Simulation summary

Task: estimate the DFT (PBEsol) result for InGaO₃ in #8.
Answer: energy of formation -1.64 eV per atom

Task: estimate the PBE0@PBE result for GaAlS₃ in #9 ((001) biaxial strain, ε = -0.75%).
Answer: theoretical band gap 4.10 eV

Q: What does PBE+D3(BJ) give for SiSe₂ in #72 ((100) biaxial strain, ε = -1.5%)?
A: The static permittivity is 7.2.

Q: What does r2SCAN meta-GGA give for Ba₂RuTaO₆ in #123?
A: The net moment is 0.12 μB per atom.